Simulation summary

orthorhombic Y3AsS2 (space group #71), neutral S(i), 30-atom host supercell by DFT-HSE06 -> density of states within about 0.4 eV of the Fermi energy 0.275 states/eV per atom
In3Al3N2As4 (space group P3m1), S substituting for As (site 3 of 4), 1 in 12 by DFT-PBEsol -> density of states within about 0.4 eV of the Fermi energy 0.107 states/eV per atom
Sc3RuCo2Sn3 (space group P-62m), In substituting for Sn, 1 in 9 by DFT-PBEsol -> density of states within about 0.4 eV of the Fermi energy 0.779 states/eV per atom, degree of spin polarisation around E_F -7.28 %, net μ_spin per cell 0.995 μ_B, maximum local spin moment 0.301 μ_B
hexagonal Sn3In7 (space group #186) by DFT-r2SCAN (remark: doubtful: it relaxed to a cell whose proportions differ from the given one's by over 8%) -> density of states within about 0.4 eV of the Fermi energy 0.467 states/eV per atom